{"formula": "monoclinic BaYAgTe2Se", "sg": "No. 12", "xc": "r2SCAN+rVV10", "normalized first moment of the occupied Te 5s projected density of states about the VBM [eV]": -10.78, "Te 5p orbital occupancy per atom": 4.9, "normalized first moment of the occupied Te 5p projected density of states about the VBM [eV]": -2.23, "Se 4p orbital occupancy per atom": 5.0, "normalized first moment of the occupied Se 4p projected density of states about the VBM [eV]": -2.78}
{"formula": "Sc2AuAl3", "sg": "Pmm2", "xc": "r2SCAN", "imaginary part of the dielectric constant due to interband transitions at 0.5 eV": 47, "imaginary part of the dielectric constant due to interband transitions at 0.75 eV": 39, "imaginary part of the dielectric constant due to interband transitions at 1 eV": 31, "imaginary part of the dielectric constant due to interband transitions at 1.25 eV": 25, "imaginary part of the dielectric constant due to interband transitions at 1.5 eV": 25, "imaginary part of the dielectric constant due to interband transitions at 2 eV": 16}
{"formula": "tetragonal Ra2YCr3O8", "sg": "No. 123", "xc": "r2SCAN+U", "resistivity–mean free path product along the worst axis [×10⁻¹⁶ Ω m²]": 732, "current spin polarisation P [%]": 43}
{"formula": "orthorhombic Ti2MoFe", "sg": "No. 51", "xc": "r2SCAN", "average net Bader charge per Ti atom [e]": 1.13, "average net Bader charge per Mo atom [e]": -1.09, "average net Bader charge per Fe atom [e]": -1.17}
{"formula": "orthorhombic Au2SiTe3", "sg": "No. 44", "xc": "r2SCAN+rVV10", "volume per atom [Å³/atom]": 29.1}
{"formula": "monoclinic NbPdTe2", "sg": "No. 14", "xc": "r2SCAN+rVV10", "volume per atom [Å³/atom]": 24.5}
{"formula": "monoclinic Li2CaThS4", "sg": "No. 10", "xc": "r2SCAN", "Li–S nearest-neighbor distance [Å]": 2.68, "Th–S nearest-neighbor distance [Å]": 2.74, "Ca–S nearest-neighbor distance [Å]": 2.82}
{"formula": "orthorhombic LaPdPt", "sg": "No. 74", "xc": "r2SCAN", "stiffness matrix element C11 [GPa]": 196, "stiffness matrix element C12 [GPa]": 90.7, "stiffness matrix element C13 [GPa]": 117, "stiffness matrix element C22 [GPa]": 213, "stiffness matrix element C23 [GPa]": 105, "stiffness matrix element C33 [GPa]": 178}
{"formula": "hexagonal La6PdGa2", "sg": "No. 189", "xc": "r2SCAN", "shear modulus of elasticity [GPa]": 16.2, "Young modulus [GPa]": 43.8, "ν": 0.35, "ρ [g/cc]": 6.70, "bulk modulus B [GPa]": 48.7, "elastic anisotropy (universal index)": 1.3}
{"formula": "CaPd5", "sg": "P6/mmm", "xc": "r2SCAN", "K0 [GPa]": 129}
{"formula": "hexagonal BaYZn2Ge2", "sg": "No. 194", "xc": "r2SCAN", "volume-normalised absorption cross-section of a small spherical particle in water over 400–700 nm [μm²/μm³]": 15, "volume-normalised absorption cross-section of a small spherical particle in water over 700–1350 nm [μm²/μm³]": 3.0}
{"formula": "monoclinic C13H18N2O5", "sg": "No. 4", "xc": "HSE06", "computed band gap [eV]": 4.69}
{"formula": "triclinic Ni3(P2O7)2", "sg": "No. 1", "xc": "r2SCAN+U", "ΔHf [eV/atom]": -1.93}
{"formula": "monoclinic As2TeSe6", "sg": "No. 12", "xc": "r2SCAN+rVV10", "stiffness matrix element C46 [GPa]": 8.8}
{"formula": "orthorhombic Ca2Pd3Au3", "sg": "No. 47", "xc": "r2SCAN", "ωp [eV]": 4.61, "RMS Fermi velocity [×10⁵ m/s]": 9.44, "ρλ [×10⁻¹⁶ Ω m²]": 22.7, "minimum unscreened plasma frequency [eV]": 4.49, "max. plasma freq. [eV]": 4.81, "electrical resistivity times electron mean free path (ρ·λ) for transport along the best axis [×10⁻¹⁶ Ω m²]": 21.1}
{"formula": "monoclinic C4H13Cl2N5O2", "sg": "No. 15", "xc": "r2SCAN+rVV10", "H–O nearest-neighbor distance [Å]": 0.98, "H–N nearest-neighbor distance [Å]": 1.01, "C–H nearest-neighbor distance [Å]": 1.08, "C–N nearest-neighbor distance [Å]": 1.31, "H–Cl nearest-neighbor distance [Å]": 2.07}
{"formula": "NiRuIrPt", "sg": "P4mm", "xc": "r2SCAN", "shear modulus of elasticity [GPa]": 160, "Young modulus [GPa]": 405, "ν": 0.26, "ρ [g/cc]": 16.9, "bulk modulus B [GPa]": 284, "elastic anisotropy (universal index)": 0.24}
{"formula": "Pr4NdN5", "sg": "I4", "xc": "r2SCAN", "effective mass of holes in the a–b plane [mₑ]": 0.46, "c-axis hole effective mass [mₑ]": 0.49}
{"formula": "C8H8O3", "sg": "Cc", "xc": "HSE06", "computed band gap [eV]": 4.20}
{"formula": "orthorhombic Se", "sg": "No. 20", "xc": "r2SCAN+rVV10", "B/G": 2.18, "longitudinal sound velocity vL [km/s]": 2.23, "shear wave velocity [km/s]": 1.19, "mean sound speed [km/s]": 1.33, "Debye temperature TD [K]": 128, "minimum lattice thermal conductivity κ_min [W m⁻¹ K⁻¹]": 0.27, "experimental value": "Se (amorphous): longitudinal speed of sound 1.84 km/s (290 K), transverse speed of sound 0.96 km/s (290 K); Se (hexagonal, P3121): Debye temperature 150 K"}
{"formula": "monoclinic Eu(OH)Br", "sg": "No. 12", "xc": "r2SCAN", "local magnetic moment on Eu [Bohr magnetons]": 6.73}
{"formula": "triclinic YbSc3(BO3)4", "sg": "No. 2", "xc": "r2SCAN", "net spin moment [μB per atom]": 0.05}
{"formula": "monoclinic Rh2CuZn", "sg": "No. 12", "xc": "r2SCAN", "ΔHf [eV/atom]": -0.14}
{"formula": "monoclinic FeV2O6", "sg": "No. 12", "xc": "r2SCAN+U", "stiffness matrix element C11 [GPa]": 125, "stiffness matrix element C12 [GPa]": 75.6, "stiffness matrix element C13 [GPa]": 28.7, "stiffness matrix element C22 [GPa]": 227, "stiffness matrix element C23 [GPa]": 65.1, "stiffness matrix element C33 [GPa]": 89.0}